Simulation summary

* H interstitial near the amorphous HfO2/amorphous In3GaZn2O8 interface, 2.9 Å into the amorphous HfO2 from interface 2, bonded to 1 O at charge +1, bonded to 2 Hf + 1 Zn at charge -1: HSE06 (remark: one site in one model; one charge is only metastable; its depth differs with its charge; this method missed its lab check) +1/-1 CTL referenced to the VBM of amorphous In3GaZn2O8 3.49 eV, E_CBM(a-In3GaZn2O8) − ε(+1/-1) -1.23 eV, +1/-1 CTL referenced to the VBM of amorphous HfO2 3.43 eV, E_CBM(a-HfO2) − ε(+1/-1) 2.13 eV